- Ta4Nb4Re intermetallic (space group No. 12), spin-orbit: if heavy: the Boltzmann equation for a metal (on r2SCAN's electron-phonon coupling, with PBEsol's spin-orbit correction) resistivity due to phonon scattering at room temperature, calculated with the r2SCAN functional and any correction for spin-orbit interaction 31.90 μΩ cm, ρph(300 K) along the most conductive axis 28.02 μΩ cm, resistivity anisotropy ρ_max/ρ_min 1.50, r2SCAN electron mean free path at room temperature, including any spin-orbit correction 3.6 nm, τ_Drude (300 K, r2SCAN, SOC-corrected where applicable) 7.2 fs, r2SCAN resistivity of a square wire of width 8 nm at room temperature, including any spin-orbit correction 38.6 μΩ cm
- Pd2PtAg intermetallic (space group No. 166), spin-orbit: if heavy: the Boltzmann equation for a metal (on r2SCAN's electron-phonon coupling, with PBEsol's spin-orbit correction) resistivity due to phonon scattering at room temperature, calculated with the r2SCAN functional and any correction for spin-orbit interaction 13.50 μΩ cm, ρph(300 K) along the most conductive axis 12.27 μΩ cm, resistivity anisotropy ρ_max/ρ_min 1.37, r2SCAN electron mean free path at room temperature, including any spin-orbit correction 7.7 nm, τ_Drude (300 K, r2SCAN, SOC-corrected where applicable) 11.1 fs, r2SCAN resistivity of a square wire of width 8 nm at room temperature, including any spin-orbit correction 18.8 μΩ cm
- scandium titanium nitride (ScTi2N3) (space group No. 71), spin-orbit: if heavy: phonons alone in r2SCAN, at 300 K resistivity due to phonon scattering at room temperature, calculated with the r2SCAN functional and any correction for spin-orbit interaction 19.13 μΩ cm, r2SCAN electron mean free path at room temperature, including any spin-orbit correction 4.9 nm
- TiNiIr2 intermetallic (space group No. 65), spin-orbit: if heavy: the Boltzmann equation for a metal (on r2SCAN's electron-phonon coupling, with PBEsol's spin-orbit correction) resistivity due to phonon scattering at room temperature, calculated with the r2SCAN functional and any correction for spin-orbit interaction 24.31 μΩ cm, ρph(300 K) along the most conductive axis 19.35 μΩ cm, resistivity anisotropy ρ_max/ρ_min 1.58, r2SCAN electron mean free path at room temperature, including any spin-orbit correction 6.5 nm, τ_Drude (300 K, r2SCAN, SOC-corrected where applicable) 15.3 fs, r2SCAN resistivity of a square wire of width 8 nm at room temperature, including any spin-orbit correction 29.3 μΩ cm
- Zr3NbC4 (space group Pm-3m), spin-orbit: if heavy: phonons alone in r2SCAN, at 300 K resistivity due to phonon scattering at room temperature, calculated with the r2SCAN functional and any correction for spin-orbit interaction 23.29 μΩ cm, r2SCAN electron mean free path at room temperature, including any spin-orbit correction 7.2 nm
- Ti4C3N (space group R-3m), spin-orbit: if heavy: phonons alone in r2SCAN, at 300 K resistivity due to phonon scattering at room temperature, calculated with the r2SCAN functional and any correction for spin-orbit interaction 13.81 μΩ cm, r2SCAN electron mean free path at room temperature, including any spin-orbit correction 13.3 nm
- titanium nitride (Ti4N5) (space group No. 12), spin-orbit: if heavy: phonons alone in r2SCAN, at 300 K resistivity due to phonon scattering at room temperature, calculated with the r2SCAN functional and any correction for spin-orbit interaction 56.14 μΩ cm, r2SCAN electron mean free path at room temperature, including any spin-orbit correction 4.4 nm
- Zr6Tc5Au intermetallic (space group No. 164), spin-orbit: if heavy: the Boltzmann equation for a metal (on r2SCAN's electron-phonon coupling, with PBEsol's spin-orbit correction) resistivity due to phonon scattering at room temperature, calculated with the r2SCAN functional and any correction for spin-orbit interaction 14.23 μΩ cm, ρph(300 K) along the most conductive axis 12.95 μΩ cm, resistivity anisotropy ρ_max/ρ_min 1.37, r2SCAN electron mean free path at room temperature, including any spin-orbit correction 13.3 nm, τ_Drude (300 K, r2SCAN, SOC-corrected where applicable) 19.4 fs, r2SCAN resistivity of a square wire of width 8 nm at room temperature, including any spin-orbit correction 31.0 μΩ cm
- YCu4Si2 (space group P42/mnm), spin-orbit: if heavy: phonons alone in r2SCAN, at 300 K resistivity due to phonon scattering at room temperature, calculated with the r2SCAN functional and any correction for spin-orbit interaction 19.19 μΩ cm, r2SCAN electron mean free path at room temperature, including any spin-orbit correction 9.1 nm
- Ca3AlGe3 (space group Imm2), spin-orbit: if heavy: phonons alone in r2SCAN, at 300 K resistivity due to phonon scattering at room temperature, calculated with the r2SCAN functional and any correction for spin-orbit interaction 87.75 μΩ cm, r2SCAN electron mean free path at room temperature, including any spin-orbit correction 3.6 nm
- Ta3W2Os intermetallic (space group No. 164), spin-orbit: if heavy: the Boltzmann equation for a metal (on r2SCAN's electron-phonon coupling, with PBEsol's spin-orbit correction) resistivity due to phonon scattering at room temperature, calculated with the r2SCAN functional and any correction for spin-orbit interaction 8.35 μΩ cm, ρph(300 K) along the most conductive axis 7.87 μΩ cm, resistivity anisotropy ρ_max/ρ_min 1.21, r2SCAN electron mean free path at room temperature, including any spin-orbit correction 18.5 nm, τ_Drude (300 K, r2SCAN, SOC-corrected where applicable) 22.5 fs, r2SCAN resistivity of a square wire of width 8 nm at room temperature, including any spin-orbit correction 21.9 μΩ cm
- LiTiGa6 intermetallic (space group No. 123), spin-orbit: if heavy: phonons alone in r2SCAN, at 300 K resistivity due to phonon scattering at room temperature, calculated with the r2SCAN functional and any correction for spin-orbit interaction 25.26 μΩ cm, r2SCAN electron mean free path at room temperature, including any spin-orbit correction 5.6 nm
- titanium cadmium nitride (Ti2CdN) (space group No. 194), spin-orbit: if heavy: phonons alone in r2SCAN, at 300 K resistivity due to phonon scattering at room temperature, calculated with the r2SCAN functional and any correction for spin-orbit interaction 22.18 μΩ cm, r2SCAN electron mean free path at room temperature, including any spin-orbit correction 7.4 nm
- zirconium nitride (Zr4N) (space group No. 164), spin-orbit: if heavy: phonons alone in r2SCAN, at 300 K resistivity due to phonon scattering at room temperature, calculated with the r2SCAN functional and any correction for spin-orbit interaction 74.70 μΩ cm, r2SCAN electron mean free path at room temperature, including any spin-orbit correction 2.0 nm
- hafnium niobium carbide (HfNb2C3) (space group No. 139), spin-orbit: if heavy: the Boltzmann equation for a metal (on r2SCAN's electron-phonon coupling, with PBEsol's spin-orbit correction) resistivity due to phonon scattering at room temperature, calculated with the r2SCAN functional and any correction for spin-orbit interaction 29.34 μΩ cm, ρph(300 K) along the most conductive axis 21.84 μΩ cm, resistivity anisotropy ρ_max/ρ_min 1.62, r2SCAN electron mean free path at room temperature, including any spin-orbit correction 3.5 nm, τ_Drude (300 K, r2SCAN, SOC-corrected where applicable) 4.2 fs, r2SCAN resistivity of a square wire of width 8 nm at room temperature, including any spin-orbit correction 26.0 μΩ cm
- CaSc4O6 (space group C2/m), spin-orbit: if heavy: phonons alone in r2SCAN, at 300 K resistivity due to phonon scattering at room temperature, calculated with the r2SCAN functional and any correction for spin-orbit interaction 37.46 μΩ cm, r2SCAN electron mean free path at room temperature, including any spin-orbit correction 4.3 nm
- CaZn5 intermetallic (space group No. 191), spin-orbit: if heavy: phonons alone in r2SCAN, at 300 K resistivity due to phonon scattering at room temperature, calculated with the r2SCAN functional and any correction for spin-orbit interaction 12.19 μΩ cm, r2SCAN electron mean free path at room temperature, including any spin-orbit correction 10.7 nm
- DyNi3Be2 intermetallic (space group No. 191), spin-orbit: if heavy: phonons alone in r2SCAN, at 300 K resistivity due to phonon scattering at room temperature, calculated with the r2SCAN functional and any correction for spin-orbit interaction 12.12 μΩ cm, r2SCAN electron mean free path at room temperature, including any spin-orbit correction 9.9 nm
- Ta3Cu intermetallic (space group No. 123), spin-orbit: if heavy: the Boltzmann equation for a metal (on r2SCAN's electron-phonon coupling, with PBEsol's spin-orbit correction) resistivity due to phonon scattering at room temperature, calculated with the r2SCAN functional and any correction for spin-orbit interaction 38.81 μΩ cm, ρph(300 K) along the most conductive axis 34.55 μΩ cm, resistivity anisotropy ρ_max/ρ_min 1.49, r2SCAN electron mean free path at room temperature, including any spin-orbit correction 3.0 nm, τ_Drude (300 K, r2SCAN, SOC-corrected where applicable) 6.1 fs, r2SCAN resistivity of a square wire of width 8 nm at room temperature, including any spin-orbit correction 41.9 μΩ cm
- bismuth scandium telluride (BiSc3Te2) (space group No. 194), spin-orbit: if heavy: the Boltzmann equation for a metal (on r2SCAN's electron-phonon coupling, with PBEsol's spin-orbit correction) resistivity due to phonon scattering at room temperature, calculated with the r2SCAN functional and any correction for spin-orbit interaction 34.91 μΩ cm, ρph(300 K) along the most conductive axis 28.73 μΩ cm, resistivity anisotropy ρ_max/ρ_min 1.36, r2SCAN electron mean free path at room temperature, including any spin-orbit correction 7.9 nm, τ_Drude (300 K, r2SCAN, SOC-corrected where applicable) 18.8 fs, r2SCAN resistivity of a square wire of width 8 nm at room temperature, including any spin-orbit correction 49.2 μΩ cm
- Y3Ru2Cu (space group P4/mmm), spin-orbit: if heavy: phonons alone in r2SCAN, at 300 K resistivity due to phonon scattering at room temperature, calculated with the r2SCAN functional and any correction for spin-orbit interaction 12.96 μΩ cm, r2SCAN electron mean free path at room temperature, including any spin-orbit correction 12.1 nm
- calcium nickel ruthenium carbide (Ca4Ni2RuC5) (space group No. 5), spin-orbit: if heavy: phonons alone in r2SCAN, at 300 K resistivity due to phonon scattering at room temperature, calculated with the r2SCAN functional and any correction for spin-orbit interaction 83.80 μΩ cm, r2SCAN electron mean free path at room temperature, including any spin-orbit correction 5.1 nm
- Zr6ON2 (space group No. 162), spin-orbit: if heavy: phonons alone in r2SCAN, at 300 K resistivity due to phonon scattering at room temperature, calculated with the r2SCAN functional and any correction for spin-orbit interaction 138.92 μΩ cm, r2SCAN electron mean free path at room temperature, including any spin-orbit correction 1.7 nm
- Sc5BSe4 (space group No. 166), spin-orbit: if heavy: phonons alone in r2SCAN, at 300 K resistivity due to phonon scattering at room temperature, calculated with the r2SCAN functional and any correction for spin-orbit interaction 67.85 μΩ cm, r2SCAN electron mean free path at room temperature, including any spin-orbit correction 4.2 nm